Computed values

[hybrid DFT (HSE06)] Al0.25Ga0.75N grown pseudomorphically on GaN(0001), Al atom (bonded to 4 N at 1.85 to 2.13 Å; 2.0 Å from the defect's centre; 3.3 Å into the Al0.25Ga0.75N from the interface at the Ga face (0001) of GaN) at interstitial H (charge +1; 5.3 Å into the Al0.25Ga0.75N from the interface at the Ga face (0001) of GaN) in a stack (remark: one small model of the interface; the alloy is an ordered stand-in): ground-state IAO charge of Al = 1.08 e